Simulation summary

Ag₂SiTe₄ (No. 121) | r2SCAN+rVV10 | V/N 30.0 Å3/atom
K₃Cu₈Te₂S₄ (No. 12) | r2SCAN meta-GGA | V/N 19.8 Å3/atom
K₂Se₅ (No. 19) | r2SCAN+rVV10 | V/N 29.0 Å3/atom
Ce₅Cm₃N₈ (No. 166) | r2SCAN meta-GGA | V/N 16.2 Å3/atom
Cu₃Te₄ (No. 12) | r2SCAN meta-GGA | V/N 25.8 Å3/atom
Rb3TlIn2O6 (C2/m) | r2SCAN meta-GGA | V/N 15.9 Å3/atom
Er₂ReB₆ (No. 55) | r2SCAN meta-GGA | V/N 10.6 Å3/atom
Sr2Sc2Sn2O (I4/mmm) | r2SCAN meta-GGA | V/N 25.3 Å3/atom
LaYSc (No. 129) | r2SCAN meta-GGA | V/N 32.4 Å3/atom
Sr₅Ca₃Co₆Fe₂O₂₄ (No. 1) | r2SCAN+U | V/N 11.2 Å3/atom
Nb₁₂RuAl₃ (No. 47) | r2SCAN meta-GGA | V/N 17.3 Å3/atom
MgCo₂ (No. 194) | r2SCAN meta-GGA | V/N 13.2 Å3/atom